Computed values

a shorted capacitor of wurtzite Al0.67Sc0.33N (0001) between W(110) electrodes, 8 cation planes thick, ordered alloy with zigzag chains of the rarer cation, bcc W strained to fit the film, abrupt single-domain model, at the interface that the polarization points toward | r2SCAN+rVV10 (remark: not checked against measurements) | vertical distance between the outermost film cations and the electrode's surface plane 2.61 angstrom | buckling of the first electrode layer 0.36 angstrom | net charge of the nearer electrode half by Bader partitioning, normalised to interface area -3.75 e/nm² | mean Bader charge on the outermost nitrogen atoms of the film -2.21 e | height of the film's outermost N atom relative to its last cation plane -0.33 angstrom